First-principles data

[DFT (PBEsol)] Hg2SSeTe2Zn2 [Pmm2, no. 25]: energy of mixing from Zn4SSeTe2 and Hg4SSeTe2 in the P-4m2 structure = 13.73 meV/atom